clean (110)-oriented NiAl surface, Cl atom (bonded to Al and Ni of the surface) of reacted SiMe2Cl2 (split into C2H6ClSi (on Al and Ni) and Cl (on Al and Ni)), coverage = 1.08/nm2 | r²SCAN+rVV10 (remark: other products may be lower) | distance from adsorbate Cl to the bonded surface Al atom: 2.31 angstrom | distance from adsorbate Cl to the bonded surface Ni atom: 2.38 angstrom | z coordinate relative to the highest non-hydrogen atom of the slab without adsorbate: 1.9 angstrom
pristine α-Al2O3(0001), Cl atom (bonded to Al of the surface) of reacted SiCl4 (split into Cl3Si (on Al and O) and Cl (on Al)), coverage = 0.73/nm2 | r²SCAN+rVV10 (remark: other products may be lower) | distance from adsorbate Cl to the bonded surface Al atom: 2.14 angstrom | z coordinate relative to the highest non-hydrogen atom of the slab without adsorbate: 2.6 angstrom
α-cristobalite SiO2(101) with 4.9 single silanols per nm², Cl atom (in CH3AlCl; bonded to Al; accepting an H bond from O) of the adsorbed product of the step O-H* + AlMe2Cl → O-AlMeCl* + CH4, coverage 0.61 per nm² | r²SCAN+rVV10 (remark: the product may have lower forms) | Cl-Al bond distance: 2.15 angstrom | H···A hydrogen-bond length (accepted from O): 2.17 angstrom | z coordinate relative to the highest non-hydrogen atom of the slab without adsorbate: 1.8 angstrom
bare AlN(10-10), Cl atom (bonded to Al of the surface) of reacted SiCl4 (split into Cl3Si (on Al and N) and Cl (on Al)), coverage 1.08 per nm² | r²SCAN+rVV10 (remark: other products may be lower) | distance from adsorbate Cl to the bonded surface Al atom: 2.14 angstrom | z coordinate relative to the highest non-hydrogen atom of the slab without adsorbate: 2.1 angstrom